r²SCAN+rVV10 on r²SCAN geometries run on C (Fd-3m), cleavage through a sheet of interstitial H in the (111) plane, 36.48 H per nm² or 2 per primitive cell of the plane, neutral cell, cut between atomic planes 1.54 Å apart (remark: not checked against measurements; the guests by themselves already part the crystal) finished: segregation energy per H atom from the bulk to the relaxed fracture surface (negative for an embrittler) = -1.77 eV, relative change in relaxed work of separation with respect to the pure crystal = -97.4 %, relaxed work of separation W_sep (both surfaces combined) = 0.275 J/m2
r²SCAN+rVV10 run on otherwise Cl-covered Si(001)-2×1, reaction C2H2(g) → C2H2* (addition to dangling bonds; one C atom bonds to each site) at the two atoms of one dimer (bare Si and bare Si), 2.36 nm² cell finished: C-Si distance at the transition state (a bond that the reaction forms, shorter of two) = 2.13 Å, C-Si distance at the transition state (a bond that the reaction forms, longer of two) = 3.19 Å
ωB97M-V//ωB97X-D3(BJ) run on reactant complex of the gas-phase ligand exchange MoCl5 + Al(N(CH3)2)3 → Mo(N(CH3)2)Cl4 + Al(N(CH3)2)2Cl, in the doublet electronic state (remark: not checked against measurements) finished: enthalpy relative to the separated reactants at 298 K = -32.9 kJ mol⁻¹
HSE06-D3(BJ)//r²SCAN+rVV10 with a ωB97M-V cluster correction run on Si0.5Ge0.5(100), with OH on each dimer's Si and H on its Ge, on alternate sides of the row, etch step (*GeH)(*Si)2Si(OH) + HF(g) + HF(g) → (*GeH)(*Si)2SiF + HF(g) + H2O(g) (HF replacing OH, with a second HF as the proton's relay), at the Si that starts bonded to O at 1.66, Si at 2.35, Si at 2.36 and Ge at 2.47 Å, whose 1.66 Å bond breaks, 1.22 nm² cell (remark: not checked against measurements; one random arrangement of the alloy) finished: total binding energy of the two coadsorbed reactants relative to the free molecules and surface (negative if bound) = -1.31 eV, E_rxn (non-interacting products minus non-interacting reactants) = -0.39 eV, energy of the adsorbed products relative to the separated reactants = -1.16 eV, ΔE for desorbing both volatile reaction products = 0.76 eV
r²SCAN+rVV10 run on (101)-oriented alpha-cristobalite SiO2 with 4.9 Q3 Si-OH surface sites per nm², band of the skeletal bend at CH bonded to two C and Hf (mixed with the skeletal bend at C bonded to three C and Hf; Hf-C stretch of C bonded to three C and Hf; the 3rd highest in wavenumber of 3 such; 2 modes per cell) at the reacting site after the step O-H* + Hf(MeCp)2Me(OMe) → O-Hf(MeCp)2Me* + MeOH, cell area 1.6 nm² (remark: not checked against measurements; the product may have lower forms) finished: IR band intensity per simulation cell (electric field along the surface normal) = 1.6 km/mol
harmonic transition-state theory on rev-vdW-DF2 run on the reaction CH3CH2CH2C* → CH3CH2CHC* + H* on Rh(100) (remark: this method missed its lab check on barriers) finished: 200 °C forward rate constant, log10(k/s⁻¹) = 8.1, 300 °C forward rate constant, log10(k/s⁻¹) = 9.0, 400 °C forward rate constant, log10(k/s⁻¹) = 9.7, log10(k_rev/s⁻¹) at 300 °C, per site at unit coverages = 7.7
PBEsol on HSE06 geometries run on monoclinic gallium(III) oxide, Hf–Be defect pair (Hf_Ga–Be_Ga), charge +1, spin 1/2, on the Ga site with 4 O at a mean 1.84 Å and the Ga site with 6 O at a mean 2.00 Å, about C1 symmetry, nucleus: Ga with 6 O at 1.92 to 2.11 Å, 2.11 Å from the atom with the most spin (remark: the isotropic part lacks core polarization) finished: isotropic hyperfine parameter a(⁶⁹Ga) = -50.2 MHz, ⁶⁹Ga anisotropic hyperfine parameter b (A∥ = a + 2b) = -0.90 MHz
rev-vdW-DF2 run on pristine (10-10) face of AlN, ordered monolayer of the thiol C6H6S (R-SH → RS* + H*, R = phenyl, H* on a surface anion), 2-molecule cell, 2.59 molecules/nm² (remark: this kind of calculation missed its lab check; such changes were mostly too negative) finished: ΔWF upon coating (vacuum-level offset, band bending not included) = -0.64 eV
rev-vdW-DF2 on r²SCAN+rVV10 geometries run on a-GeSe2, reaction Ge-Se + HBr → Ge-Br + H-Se of one molecule with one Ge-Se bond, one site chosen for a low-lying TS, d(Ge–Se) = 2.39 Å, ∠Ge–Se–Ge = 103°, 4 Se on the attacked Ge, 2 Ge on the leaving Se (remark: barely checked against measurements; a learned potential made the glass; probably about 0.2 eV too low, to judge by coupled cluster on molecules; the highest of 3 saddles; a higher saddle may lie on the way) finished: ΔE‡ relative to the molecule's lowest minimum beside the bond = 0.40 eV
HSE06 on r²SCAN+rVV10 geometries run on a free-standing (010) film of 6 cation layers cut from polar orthorhombic (Pca21) HfO2, polar axis c, with 1 × (O replaced by 2 F) on each face per 26 Å² cell (remark: not checked against measurements; the bare film is only metastable) finished: ΔE_rxn per O exchanged for 2 F (clean-slab reference, HF consumed, H2O formed, negative if favored) = -2.513 eV, IE shift vs. bare film (from bulk E_v, avg. of both faces) = 1.33 eV
HSE run on interstitial O near the interface of amorphous ZrO2 on amorphous Al2O3, 1.5 Å into the amorphous Al2O3 from interface 1, bonded to 1 Al + 3 Zr at charge +2, bonded to 3 Al + 1 Zr at charge -2 (remark: one site in one model; a metastable level; not converged with the cell's size; this method missed its lab check; includes rebonding) finished: offset ΔQ of the potential energy minima in the configuration coordinate diagram, 0/-1 = 17.5 amu^½ Å
r²SCAN run on amorphous In-Ga-Zn oxide (In:Ga:Zn = 3:1:2), O atom (bonded to 2 In and 2 Zn; 3.24 Å from the defect) at interstitial H (charge +1; as a hydroxyl; nearest metals Zn at 2.3 Å, Zn at 2.5 Å, Zn at 2.8 Å, Ga at 3.1 Å and Zn at 3.1 Å) (remark: not checked against measurements; a learned potential made the glass; without the cell's charged background, about 0.2 eV higher per unit of positive charge; with the core hole its sign may differ) finished: initial-state O 1s core-level shift (CLS) from the mean O binding energy in the defect-free film = -0.26 eV, defect-induced initial-state shift in the O 1s binding energy of the same atom = -0.31 eV